First-principles data

Ba₂AuCuAs₂(112̄0) surface (P6̄m2), 4.4 Å thin film by vdW-DF-C09 → ionisation energy 2.85 eV
SrPt₂ZnIn (I4̄m2) by HSE06 → D(E) averaged from about 0.4 eV below to about 0.4 eV above EF 0.357 states/eV per atom
Cr₂ZnC(112̄0) surface (R3̄m), 4.2 Å thin film by PBEsol → surface energy per unit area 2.86 J m-2
SrPt₂CuGa(100) surface (I4̄m2), 6.3 Å thin film by r2SCAN (remark: doubtful) → D(E) averaged from about 0.2 eV below to about 0.2 eV above EF 0.351 states/eV per atom